Computed values

According to SCAN, ZrSe2 (P63/mmc, No. 194) (remark: doubtful: it includes the strain energy of another functional's geometry) has a structural energy difference relative to the P42/nmc form of -115.4 meV per atom.
At the PET-OMat-S (machine-learned potential) level, HfS2 (P21/c, No. 14) shows a structural energy difference relative to the P42/nmc form of -163.2 meV per atom.
At the DFT (PBEsol) level, ZrS2 (I41/amd) shows a structural energy difference relative to the P42/nmc form of -77.92 meV per atom.
According to r2SCAN+D3(BJ), anatase HfO2 has a structural energy difference relative to the P42/nmc form of 9.10 meV per atom.